Computed values

At the DFT-r2SCAN level, a (100) slab of orthorhombic Ba$_{4}$Sn$_{3}$O$_{10}$ (space group Cmce, #64) (a half layer of O termination above 2 O and Ba$_{4}$Sn$_{3}$O$_{4}$) shows an occupied surface-state energy relative to the VBM of 0.74 eV, an empty surface state depth below E$_{C}$ of 0.32 eV and a direction-averaged surface stress (tensile positive) of 0.4 N/m. At the DFT-HSE06 level, S on Cl's site in AuCl (space group I41/amd) shows a (0/-) level relative to the valence band maximum of 1.07 eV and a (0/-) level's depth below the conduction band minimum of 1.08 eV. According to r2SCAN with HSE06 band edges, a Va$_{Se}$ center in orthorhombic SrCuScSe$_{2}$S (space group Cmcm, #63) (in the growth regime where the defect forms most readily) (remark: further charges may be stable) has a defect formation energy ΔH$_{D}$,q (q = +2, E$_{F}$ = E$_{V}$) of 0.80 eV, a defect formation energy ΔH$_{D}$,q (q = +1, E$_{F}$ = E$_{V}$) of 1.74 eV and a defect formation energy ΔH$_{D}$,q (q = 0, E$_{F}$ = E$_{V}$) of 2.76 eV. According to DFT-r2SCAN, a Va$_{Hf}^{0}$ center in tetragonal ordered Hf$_{0.5}$Ti$_{0.5}$N (space group I4$_{1}$/amd, #141) (hafnium-rich environment) has an E$_{f}$ of 2.33 eV. At the DFT-r2SCAN level, a (001) slab of triclinic Ag$_{3}$SbF$_{12}$ (space group P$\bar{1}$, #2) (F termination above F and F, from the bulk band edges) shows a VBM depth below vacuum of 8.80 eV. At the r2SCAN with HSE06 band edges level, a H$_{i}$ center in rhombohedral YZnPO (space group R$\bar{3}$m, #166) (in the growth regime where the defect forms most readily) shows an E$_{form}$ (E$_{F}$ at midgap) of 0.76 eV. At the DFT-HSE06 level, the (100) surface of Sn2S3 (space group P21/m) (ending in S over SnS, from the bulk band edges) shows an electron affinity χ of 4.55 eV. Measurements on Sn2S3 (Pnma) find an electron affinity of 3.56 eV (single crystal, 300 K, XPS and IPES). According to DFT-r2SCAN, a (111) slab of rock-salt AgF (space group Fm$\bar{3}$m, #225) (a half layer of F termination above Ag) has a surface energy of 0.48 J/m2.